{"compound": "scandium(III) selenide", "space_group": "Fddd, #70", "system": "(103) slab, terminated by Sc₂Se₃ over Sc₂Se₃, from the bulk band edges", "method": "HSE06 hybrid DFT", "ionization potential [eV]": 5.7}
{"compound": "Ag5(PO4)Se", "space_group": "P4/nmm", "system": "(101) surface, ending in 2 O over O, from the bulk band edges", "method": "HSE06 hybrid DFT", "ionization potential [eV]": 6.1}